Simulation summary

Within DFT-r2SCAN, monoclinic Ag5SbSe5 in C2/m is found to have an unscreened plasma energy of the conduction electrons of 3.16 eV, a smallest eigenvalue of the unscreened plasma frequency tensor of 2.33 eV, a lowest plasmon energy of 15.24 eV, a fraction of incident sunlight absorbed by an opaque specimen of 56 %, a light transmittance τv of a 10 nm layer of 40 % and an energy width ΔE of the hyperbolic window of 0.00 eV.
Within r2SCAN+U, monoclinic SrV6O11 in Cc is found to have a me* (21° from a*) of 1.9 mₑ, an electron effective mass me* at 21° from c of 5.7 mₑ and a me* along b of 6.6 mₑ.